Calculated properties

formula	space group	system	functional	result
MgYAg6	No. 12	Pb on the Ag site (next to 8 Ag, 3 Mg and 1 Y), 4.17% Pb	DFT-HSE06	density of states within about 0.4 eV of the Fermi level 0.313 states/eV per atom
Ti6BSb2	No. 189	-	PET-OMat-S (machine-learned potential)	energy of formation -0.52 eV/atom
La2SnO	-	slab model of the (001) surface, about 9 Å thick (on the ordered crystal's own axes)	DFT-PBEsol	density of states within about 0.2 eV of the Fermi level 0.256 states/eV per atom
Ba3Au4In2	No. 12	-	DFT-r2SCAN	volume 29.5 Å³/atom
ferruccite (sodium fluoborate)	No. 63	(100) surface, 6.8 Å film	HSE06@PBE	calculated band gap 10.12 eV
SrPdTe	P-6m2	(11-20) surface, 6.9 Å film	DFT-PBEsol	electron affinity 3.53 eV
Cd2HgO3	No. 166	-	r2SCAN+D4	energy of formation -1.01 eV/atom
Ba2HgAsBi	Cmc21	(100) surface, 4.8 Å film	DFT-PBEsol	mean distance to the nearest neighbour 2.835 Å; distance between the film's outermost nuclei 5.578 Å; shortest distance between two atoms 2.609 Å